{"formula": "OH-terminated α-cristobalite SiO₂(101) with 4.9 single Si-OH groups per nm²", "case": "band of the Si-O stretch of O bonded to Hf and Si (one mode per cell) at the reacting site after the step Hf-O-H* + InMe3 → Hf-O-InMe2* + CH4 (earlier: HfCl4 binds at O-H and loses Cl as HCl, then H2O replaces the grafted group's Cl with OH, releasing HCl (three times)), 1.6 nm² supercell", "xc": "DFT (PBEsol)", "remark": "the product may have lower forms", "average length of the bonds undergoing the stretching vibration [angstrom]": 1.621}
{"formula": "hydroxylated m-HfO₂(1̄11) with 2.3 terminal and 2.3 bridging OH groups per nm²", "case": "band of the O-H stretch of OH bonded to two Hf (3 modes per cell) at the reacting site before the step O-H* + O-Hf(OH)3* → (O)2Hf(OH)2* + H2O (earlier: HfCl4 binds at O-H and loses Cl as HCl, then H2O replaces the grafted group's Cl with OH, releasing HCl (three times)), 1.3 nm² supercell", "xc": "r2SCAN+rVV10", "average length of the bonds undergoing the stretching vibration [angstrom]": 0.965, "interatomic force constant along the bond axis, from the Cartesian Hessian [eV/Å²]": 47.9}
{"formula": "Rh(111) (clean)", "case": "band of the symmetric Ti-Cl stretch of Cl bonded to Rh and Ti (mixed with the Rh-Cl stretch of Cl bonded to Rh and Ti; one mode per cell) at the reacting site after the step TiCl4 → TiCl3* + Cl*, 1.0 nm² supercell", "xc": "DFT (PBEsol)", "remark": "the product may have lower forms", "average length of the bonds undergoing the stretching vibration [angstrom]": 2.302}
{"formula": "amorphous InGaZnO₄ surface model (OH coverage = 6.9 nm⁻²)", "case": "band of the symmetric N-C stretch of CH2 bonded to C and N (mixed with the N-Si stretch of SiH2 bonded to N and O; rock of CH3 bonded to C; the lower in wavenumber of 2 such; one mode per cell) at the reacting site before the step O-H* + O-SiH2(NEt2)* → (O)2SiH2* + HNEt2 (earlier: SiH2(NEt2)2 binds at O-H and loses NEt2 as HNEt2), 1.2 nm² supercell", "xc": "DFT (PBEsol)", "remark": "one small patch, and a learned potential made the glass", "average length of the bonds undergoing the stretching vibration [angstrom]": 1.470}
{"formula": "hydroxylated wurtzite ZnO(0001), with 5.6 bridging OH per nm²", "case": "band of the Zn-O stretch of O bonded to Mo and Zn (2 modes per cell) at the reacting site after the step O-H* + MoO2Cl2 → O-MoO2Cl* + HCl, 1.1 nm² cell", "xc": "DFT (PBEsol)", "remark": "the slab has an unscreened polarization field; the product may have lower forms", "average length of the bonds undergoing the stretching vibration [angstrom]": 1.972}
{"formula": "hydroxyl-terminated α-Al₂O₃(0001) (15.3 μ-OH/nm²)", "case": "band of the symmetric C-H stretch of CH3 bonded to Si (3 modes per cell) at the reacting site before the step O-SiMe3* + AlMe3 → O-AlMe2* + SiMe4 (earlier: SiMe3(NMe2) binds at O-H and loses NMe2 as HNMe2), 1.4 nm² supercell", "xc": "DFT (PBEsol)", "average length of the bonds undergoing the stretching vibration [angstrom]": 1.105}
{"formula": "NH₂/NH-terminated β-Si₃N₄(0001) (6.0 NH₂ nm⁻², 6.0 NH nm⁻²)", "case": "band of the Si-N stretch of NH2 bonded to Si (mixed with the motion of the slab's own bonds; 4 modes per cell) at the reacting site after the step Mo(CO)6 → Mo(CO)5* + CO, 1.5 nm² supercell", "xc": "DFT (PBEsol)", "remark": "the product may have lower forms", "average length of the bonds undergoing the stretching vibration [angstrom]": 1.731}
{"formula": "bare Ir(111)", "case": "band of the antisymmetric N-C stretch of CH3 bonded to N (mixed with the rock of CH3 bonded to N; the lower in wavenumber of 2 such; 3 modes per cell) at the reacting site after the step Hf(NMe2)4 → Hf(NMe2)3* + NMe2*, 1.0 nm² cell", "xc": "rev-vdW-DF2", "remark": "the product may have lower forms", "average length of the bonds undergoing the stretching vibration [angstrom]": 1.472}
{"formula": "Si(100)-(2×1) with the dangling bond of each dimer atom saturated by H", "case": "band of the C-C stretch of CH3 bonded to C (mixed with the N-C stretch of CH3 bonded to N; N-C stretch of CH2 bonded to C and N; the 2nd highest in wavenumber of 3 such; one mode per cell) at the reacting site after the step Si-H* + Hf(NEtMe)4 → Si-Hf(NEtMe)3* + HNEtMe, 1.2 nm² supercell", "xc": "rev-vdW-DF2", "remark": "the product may have lower forms", "average length of the bonds undergoing the stretching vibration [angstrom]": 1.528}